Simulation summary

Formula & Symmetry & System & Method & Photovoltaic efficiency η under lamplight [%] & Open-circuit voltage (V$_{OC}$) under the lamp [V] & Short-circuit current density J$_{sc}$ normalized to lamp irradiance [mA/W] & FF under lamp light [%] \\
\hline
ilmenite SnTiO$_3$ & - & light: lamp, lifetime: 1, gap: G0W0, bands: semilocal & a photovoltaic cell's simulation (drift-diffusion, with G0W0's gap and AMSET on r2SCAN's bands) & 1.2 & 1.06 & 14 & 80 \\
monoclinic In$_2$TeS$_2$ & Cc, No. 9 & light: lamp, lifetime: 1, gap: HSE06, bands: semilocal & a photovoltaic cell's simulation (drift-diffusion, with HSE06's gap and AMSET on r2SCAN's bands) & 1.73 & 0.12 & 364 & 41 \\